Calculated properties

Q: What does PBEsol (partly with r²SCAN force constants) + T-matrix and Boltzmann transport give for an antimony substitutional on silicon in 3C-carborundum (+1 charge state, 1 × 10²⁰ defects per cm³, excluding phonon scattering by free carriers) (remark: the same calculation in r2SCAN missed its lab check on dopants that give free carriers; the defect's scattering is probably a little low; may not be converged in the phonon mesh; from a small supercell, whose images affect the defect strongly)?
A: The decrease in the lattice contribution to the thermal conductivity at room temperature is 60 % and the defect contribution to the thermal resistivity at room temperature is 3.1 m K/kW.

Task: estimate the HSE06 (partly with r²SCAN force constants) + T-matrix and Boltzmann transport result for a calcium substitutional on zinc in zincite (zinc monoxide) (neutral defects, 1 × 10²⁰ cm⁻³, directionally averaged) (remark: the same calculation in r2SCAN missed its lab check).
Answer: decrease in the lattice contribution to the thermal conductivity at room temperature 18 % and defect contribution to the thermal resistivity at room temperature 4.2 m K/kW

Task: estimate the r²SCAN + T-matrix and Boltzmann transport result for interstitial H in MgO in Fm-3m (charge +1, no free-carrier scattering, 1e20 defects/cm³) (remark: this method missed its lab check on dopants that give free carriers; the defect's scattering is probably a little low).
Answer: decrease in the lattice contribution to the thermal conductivity at room temperature 21 % and defect contribution to the thermal resistivity at room temperature 4.8 m K/kW

Q: What does PBEsol (partly with r²SCAN force constants) + T-matrix and Boltzmann transport give for rhodium on a lattice site in diamond (carbon) (+1 charge state, 1 × 10²⁰ defects per cm³, excluding phonon scattering by free carriers) (remark: the same calculation in r2SCAN missed its lab check on dopants that give free carriers; from a small supercell, whose images affect the defect strongly)?
A: The decrease in the lattice contribution to the thermal conductivity at room temperature is 76 % and the defect contribution to the thermal resistivity at room temperature is 1.4 m K/kW.

Task: estimate the PBEsol (partly with r²SCAN force constants) + T-matrix and Boltzmann transport result for a sodium interstitial in 2H-aluminium nitride (+1 charge state, 1 × 10²⁰ defects per cm³, excluding scattering by free carriers, isotropic average) (remark: the same calculation in r2SCAN missed its lab check on dopants that give free carriers; the defect's scattering is probably a little low).
Answer: decrease in the lattice contribution to the thermal conductivity at room temperature 39 % and defect contribution to the thermal resistivity at room temperature 2.0 m K/kW

Task: estimate the r²SCAN + T-matrix and Boltzmann transport result for silver on a lattice site in diamond cubic elemental silicon in Fd-3m (+1 charge state, 1 × 10²⁰ defects per cm³, excluding phonon scattering by free carriers) (remark: this method missed its lab check on dopants that give free carriers; may not be converged in the phonon mesh; rough, as its electronic state depends on the k-points; sensitive to a small gap between the defect's levels).
Answer: decrease in the lattice contribution to the thermal conductivity at room temperature 75 % and defect contribution to the thermal resistivity at room temperature 19 m K/kW

Q: What does HSE06 (partly with r²SCAN force constants) + T-matrix and Boltzmann transport give for interstitial Li in zinc-blende InP in F-43m (charge +1, no free-carrier scattering, 1e20 defects/cm³) (remark: the same calculation in r2SCAN missed its lab check on dopants that give free carriers; the defect's scattering is probably a little low)?
A: The decrease in the lattice contribution to the thermal conductivity at room temperature is 32 % and the defect contribution to the thermal resistivity at room temperature is 6.7 m K/kW.

Q: What does r²SCAN + T-matrix and Boltzmann transport give for Li on Ge's site in diamond-cubic Ge in Fd-3m (charge -1, 2 unpaired electrons, no free-carrier scattering, 1e20 defects/cm³) (remark: this method missed its lab check on dopants that give free carriers; leaves out scattering by the defect's spin or reorientation; rough, as its electronic state depends on the k-points; rough, as an atom is too loosely held to be harmonic)?
A: The decrease in the lattice contribution to the thermal conductivity at room temperature is 60 % and the defect contribution to the thermal resistivity at room temperature is 25 m K/kW.